First-principles data

Formula & Space group & Case & Theory & Remark & Result \\
\hline
rutile O$_2$Sn & No. 136 & Ni-for-Sn substitution, charge -1, spin 3/2, about D2h symmetry, nucleus: Sn with 6 O at 2.05 to 2.09 Å, 3.67 Å from the atom with the most spin, mean of 4 alike & HSE & the ground state is unsure; the isotropic part lacks core polarization & isotropic component of the tin-119 hyperfine tensor 2.20 MHz; ¹¹⁹Sn dipolar hyperfine coupling T (A∥ = a$_{iso}$ + 2T) -1.33 MHz \\
polar orthorhombic (Pca21) HfO2 with Y on 6.25% of the cation sites, Gd on 6.25% of the cation sites and compensating vacancies on 3.12% of the O sites & - & stress-free, one quasi-random Hf28Y2Gd2O62 cell, uniform polarization reversal with oxygen crossing the cation planes, through Pbcm & GGA-PBEsol & the same calculation in r2SCAN+rVV10 missed its lab check; real films switch at far lower fields & ideal coercive field from the steepest point of the switching energy profile, forward 23.3 MV/cm; intrinsic coercive field from max. dE/dP along the path, backward switching 29.4 MV/cm \\
bixbyite In$_2$O$_3$ & No. 206 & Re-for-In substitution, In site in a shell of 6 O, mean radius 2.19 Å, charge states +4 and +3 with net moments of 0 μB and 1 μB respectively & r²SCAN & - & total mass-weighted distortion ΔQ (+4/+3) 1.54 amu^½ Å; max. atomic displacement, +4/+3 0.09 Å \\
bare Si(111), with adatoms and rest atoms (2×2) & - & surface Si atom (bonded to 2 Si, and to In of the adsorbate; 0.8 Å above the adsorbate-free surface's top heavy atom) beside reacted InMe3 (split into CH3In (on Si) and 2 × CH3 (on Si)), coverage 0.65 per nm² & r2SCAN+rVV10 & the real surface's full reconstruction is left out; other products may be lower & smallest bond length d(Si–Si) 2.48 Å; longest Si–Si bond length 2.55 Å; distance from surface Si to the bonded In atom of the adsorbate 2.59 Å \\
amorphous In-Ga-O with In:Ga = 1:1 & - & O atom (bonded to 3 In and 1 Ga; 3.15 Å from the defect) at an O vacancy with one H 3.4 Å away (charge -1; as H on metal; the missing O was bonded to 3 In and 1 Ga; the metals nearest to the vacant site are In at 1.5 Å, In at 2.0 Å, Ga at 2.2 Å, In at 3.3 Å and Ga at 3.6 Å) & HSE06 on r2SCAN geometries & such values missed their lab check; a learned potential made the glass; metals trap two of the electrons, and in HSE06 such forms are almost never as stable as charge +1 & electric quadrupole coupling constant C_Q of the O-17 nucleus 2.38 MHz \\
amorphous In-Zn-O with In:Zn = 5:1 & - & O atom (bonded to 3 In and 1 Zn; 3.98 Å from the defect) at interstitial H (charge -1; as a hydroxyl; nearest metals Zn at 2.3 Å, Zn at 2.6 Å, In at 2.7 Å, In at 2.7 Å and In at 3.0 Å) & LAK on r2SCAN geometries & such values missed their lab check; a learned potential made the glass; it may ionize in a larger cell; metals trap two of the electrons, and in HSE06 such forms are almost never as stable as charge +1; includes a lasting rearrangement of the glass & electric quadrupole coupling constant C_Q of the O-17 nucleus 1.82 MHz \\
the aqueous cleavage of the Sn-O bond of Sn(OH)-OSnOH (a cluster model of SnO) by HF2⁻ & - & 3 further explicit waters, etchant at 1 mol/L, a path on which the metal first binds the new group & ωB97M-V/C-PCM//B3LYP-D4 & this method missed its lab check; includes the metal's uptake of water; the metal may hold too few waters; forms with a further bridge, which can be much lower, were left out & reactant-complex free energy at 25 °C, referenced to the free reactants -83.1 kJ/mol; free energy of TS1 (Sn–F formation with H transfer) relative to the isolated reactants at 25 °C -82.3 kJ/mol; free energy of intermediate 1 (bond not yet cleaved, new ligand other than water bound to the metal) at 25 °C with respect to the separated reactants -98.4 kJ/mol; Gibbs energy of the second transition state relative to the separated reactants, Sn–F forms and Sn–O breaks, 25 °C -88.0 kJ/mol; free energy of intermediate 2, with the bond unbroken and a new non-aqua ligand on the metal centre, relative to the isolated reactants at 25 °C -134.9 kJ/mol; Gibbs energy ΔG of the post-reactive complex relative to the reactants at infinite separation (25 °C) -109.8 kJ/mol \\
tetragonal O$_3$PbTi & - & Rh-for-Ti substitution & r²SCAN & - & net atomic charge of Rh from Bader analysis, defect charge state +2 1.94 e; net atomic charge of Rh from Bader analysis, defect charge state +1 1.83 e; net atomic charge of Rh from Bader analysis, defect charge state 0 1.64 e; net atomic charge of Rh from Bader analysis, defect charge state -1 1.42 e; net atomic charge of Rh from Bader analysis, defect charge state -2 1.11 e; net atomic charge of Rh from Bader analysis, defect charge state -3 0.77 e \\
single C atom inserted into amorphous Ir$_{45}$Ta$_{55}$ & - & in one cell, at the highest saddle of the easiest endless path, with nearby atoms Ir 1.99, Ta 2.07, Ta 2.22, Ta 2.24, Ta 2.45 Å away & r²SCAN & a learned potential made the glass; no mode is imaginary here, as the unstable one also moves the host & C vib. freq. (lowest of 3, fixed host) 218 cm^-1; intermediate of the three vibrational eigenfrequencies of the C atom in a static host 506 cm^-1; vibrational frequency ν$_{max}$ of C (highest of 3 modes, fixed host) 716 cm^-1 \\
SiH$_3$CH$_3$* → CH$_3$* + SiH$_3$* on Co-precovered, Si-terminated CoSi$_2$(111) (5.4 Co/nm²) & - & surface cell area 1.12 nm² & r2SCAN+rVV10//rev-vdW-DF2 & the same calculation in rev-vdW-DF2 missed its lab check on clean surfaces' barriers; may include the slab's own magnetism; only an estimate, as no saddle converged & TS energy vs. gas-phase reactant -1.19 eV \\
substrate-free HfO$_2$ film 5 cation layers thick, cut parallel to the (101) plane of the tetragonal P42/nmc crystal & - & indexed with a = 3.6 Å, b = 3.6 Å, c = 5.2 Å, coverage of 3 HCl per 45 Å² on each surface & r2SCAN+rVV10 & not checked against measurements; the bare film is only metastable; it may have no barrier to the lower form; some molecules are loosely bound and turn easily; sensitive to the arrangement of H; only metastable & ionisation potential shift relative to the clean slab (measured from the bulk valence band maximum, averaged over the two faces) 0.84 eV \\
Ti3SiC2 & P63/mmc & Na migration by the vacancy mechanism, on Si's site, paired with a vacancy of Si & optB86b-vdW on r2SCAN geometries & not checked against measurements; activation energies built on it missed their lab check & migration barrier within the (001) plane 0.88 eV; E$_{saddle}$,max (solute hops) − E$_{min}$ (solute–vacancy pair) 0.70 eV \\
cubic AlAs$_4$In$_3$ & No. 215 & Mn-for-Al substitution, chemically ordered alloy & HSE & this charge state isn't settled & closest manganese–arsenic distance, charge state -1 2.54 Å; off-centre displacement of the Mn atom at charge -1 0.00 Å \\
amorphous In-Ga-Zn oxide (In:Ga:Zn = 1:1:4) & - & O atom (bonded to 4 Zn; 3.58 Å from the defect) at an O vacancy (charge +2; the missing O was bonded to 1 In and 2 Zn; nearest metals Zn at 1.9 Å, Zn at 2.2 Å, Zn at 2.6 Å, In at 3.0 Å and In at 3.4 Å) & HSE06 on r2SCAN geometries & such values missed their lab check; a learned potential made the glass & electric quadrupole coupling constant C_Q of the O-17 nucleus -1.45 MHz \\
β-Si3N4(10-10) with 4.5 NH2 and 4.5 NH per nm² & - & band of the antisymmetric N-H stretch of weakly hydrogen-bonded NH2 bonded to Si (one mode per cell) at the reacting site after the step N-H* + HfCl4 → N-HfCl3* + HCl, 1.3 nm² cell & r2SCAN+rVV10 & the product may have lower forms & mean internuclear distance r of the bonds taking part in the stretch 1.017 Å; longitudinal interatomic force constant (Cartesian IFC) of the bond 39.5 eV/Å²; d$_{HB}$(H···N) 2.21 Å \\
hydroxylated monoclinic ZrO2(-111), with 4.5 bridging OH per nm² & - & band of the Zr-O stretch of O bonded to Hf and Zr (mixed with the antisymmetric Zr-O stretch of O bonded to Hf and three Zr; one mode per cell) at the reacting site before the step O-HfCl3* + H2O → O-HfCl2(OH)* + HCl (earlier: HfCl4 binds at O-H and loses Cl as HCl), 1.3 nm² cell & rev-vdW-DF2 & - & mean internuclear distance r of the bonds taking part in the stretch 2.018 Å \\
amorphous In-Ga-Zn oxide (In:Ga:Zn = 5:1:3) & - & Zn atom (bonded to 5 O at 2.02 to 2.17 Å), defect-free, quenched sample 6 & LAK on r2SCAN geometries & such values missed their lab check; a learned potential made the glass & C_Q(⁶⁷Zn) 15.4 MHz \\
reaction Ru(acac)2(CO)2* → Ru(acac)(CO)2* + acac* on Al-terminated RuAl(100) precovered with 1.9 CH3CH(CH2)CH3 per nm² & - & 1.61 nm² cell, acac: acetylacetonate & RPBE//rev-vdW-DF2 & the clean surface was searched harder than the layer; the top lies below the separated reactants or products & coverage-induced shift of the transition-state energy from its clean-surface value, both relative to the gas phase 0.24 eV \\
reaction MoHCp(CO)3* → MoH(cyclo[CCHCHCHCH])(CO)3* + H* on Mo(110) precovered with 1.7 (Cp) per nm² & - & surface cell area 1.75 nm² & r2SCAN+rVV10//rev-vdW-DF2 & the same calculation in rev-vdW-DF2 missed its lab check on clean surfaces' barriers; the barrier may be too high, as the path starts above the reactants' lowest state & TS energy vs. gas-phase reactant -4.29 eV \\
β-PbF2(111) & - & reaction Pb(C2H5)* + F* + Zn(C2H5)2(g) → Pb(C2H5)2* + ZnF(C2H5)(g) at a top Pb atom (originally bonded to 7 F), 1.35 nm² cell & rev-vdW-DF2//r2SCAN+rVV10 & not checked against measurements; a state may be metastable; includes a rearrangement of the surface; may include a rearrangement of the surface & reaction energy of the ligand uptake step 0.78 eV \\
Ir(cyclo-CH$_2$CH$_2$CHCHCH$_2$CHCHCH)* → Ir* + cyclo-CH$_2$CH$_2$CHCHCH$_2$CHCHCH* on Ir(100) & - & - & rev-vdW-DF2 & this method missed its lab check; DFT didn't follow the whole path & forward activation barrier from the adsorbed reactant 1.08 eV \\
amorphous Ga-Zn-O with Ga:Zn = 1:2 & - & O atom (bonded to 2 Ga and 1 Zn; 2.87 Å from the defect) at interstitial H (charge -1; as a hydroxyl; nearest metals Zn at 2.5 Å, Ga at 2.5 Å, Zn at 2.6 Å, Zn at 2.7 Å and Zn at 3.0 Å) & HSE06 on r2SCAN geometries & such values missed their lab check; a learned potential made the glass; metals trap two of the electrons, and in HSE06 such forms are almost never as stable as charge +1; includes a lasting rearrangement of the glass & electric quadrupole coupling constant C_Q of the O-17 nucleus 5.50 MHz \\
zinc blende GaN co-doped with 8.33% Ca and 8.33% Sn on the cation sites & - & unstressed, disorder represented by a single Ga$_{40}$Ca$_4$Sn$_4$N$_{48}$ quasirandom cell & GGA-PBEsol & not checked against measurements & energy above the wurtzite phase 13.2 meV per formula unit \\
wurtzite OZn & No. 186 & Mg interstitial, q = +2, without phonon-carrier scattering, orientational average & r2SCAN + T-matrix and Boltzmann transport & this method missed its lab check on dopants that give free carriers; the defect's scattering is probably a little low; rough, as an atom is too loosely held to be harmonic & k$_L$ (300 K, defect conc. 1e17 cm⁻³) 48.1 W/(m K); lattice thermal conductivity κ$_L$ (300 K, 1e18 defects/cm³) 47.6 W/(m K); κ$_{lat}$(300 K) at a defect concentration of 1×10¹⁹ cm⁻³ 43.4 W/(m K); phonon thermal conductivity at 300 K and a defect density of 1 × 10²⁰ cm⁻³ 26.4 W/(m K); lattice thermal conductivity (LTC) with 1 × 10^21 defects/cm^3 at T = 300 K 7.51 W/(m K) \\
V_O–N complex near the a-SiO$_2$/a-InGaZnO$_4$ interface & - & z = 6.3 Å into amorphous InGaZnO$_4$, with z = 0 at interface 2 & HSE & one site in one model; an unsure charge correction; a lower structure may be missing; includes a wider rearrangement of the stack; not checked against measurements & energy gain on capture of a free N atom (positive if bound) without change of the charge state +2 2.33 eV \\
interstitial C near SiO$_2$ on the (0001)/(000-1) faces of 4H-SiC, model 3 & - & 0.6 Å into the amorphous SiO2 from interface 2, the C face, (000-1), of 4H-SiC against SiO2, bonded to 1 C + 1 O at charge +2, bonded to 1 C + 1 H + 2 Si at charge -2 & HSE & one site in one model; the defect moves or rebonds away from this site; this method missed its lab check & isotropic hyperfine constant a$_{iso}$ for C-13 on the atom carrying the most spin, charge state +1 100.5 MHz \\
Si0.5Ge0.5(100)-(2×1), with one Cl on each dimer atom & - & surface Cl atom (bonded to Si of the adsorbate; 3.5 Å above the adsorbate-free surface's top heavy atom) beside reacted SiH2I2 (split into ClH2ISi (with Cl from the slab, with no bond to the surface) and I (on Ge)), coverage 0.82 per nm² & HSE06 ΔSCF on r2SCAN+rVV10 geometries & its lab check passed, but had no case like this; one random arrangement of the alloy; other products may be lower & binding energy E$_b$ of the chlorine 2p3/2 level with respect to the vacuum level of the surface without adsorbates (calibrated to one measured line) 205.22 eV \\
hexagonal Si$_2$Ta & No. 180 & Cl at a vacancy trap on the Si sublattice, Cl with 5 Ta and 7 Si neighbors & RPBE on rescaled r2SCAN geometries & not checked against measurements & binding energy of interstitial chlorine to the vacancy excluding ZPE (positive for attraction) 5.34 eV; zero-point-corrected vacancy binding energy E$_{bind}$ of interstitial Cl (ZPE from r2SCAN, positive when binding is favorable) 5.36 eV \\
orthorhombic S$_3$Sb$_2$ & - & Li interstitial & r2SCAN+rVV10 & this charge state isn't settled & net atomic charge of Li from Bader analysis, defect charge state -1 0.87 e \\
an extra He atom in amorphous Ta36Si14N50 & - & mean over cells, without zero-point energy & r²SCAN & not checked against measurements; a cell of the glass isn't fully settled; the settled glass's own saddles weren't calculated, which makes the barrier unsure; the glass itself settled at a site, which makes this unsure; a most stable site has a host atom moved to another place, and a lower one may have been missed; for H in metallic glasses such barriers are mostly above the measured ones; a learned potential made the glass & diffusion barrier 2.61 eV \\
Ti2AlN & P63/mmc & Pt migration by the vacancy mechanism, on Al's site, paired with a vacancy of Al & RPBE on r2SCAN geometries & the same calculation in r2SCAN missed its lab check; diffusion in real samples may be far faster & activation energy of diffusion with equilibrium vacancies, referenced to bulk Al 3.70 eV \\
atomic Ni adsorbed on Ni-terminated δ-Ni2Si(100) (axes b < a < c) precovered with 15.3 Si per nm² & - & surface cell area 1.05 nm² & optB88-vdW//rev-vdW-DF2 & the same calculation in rev-vdW-DF2 missed its lab check on clean surfaces & ΔE$_f$ (reference: Ni(s)) -0.33 eV; change in adsorbate binding energy from the clean surface (positive = weakened, negative = strengthened) -0.35 eV \\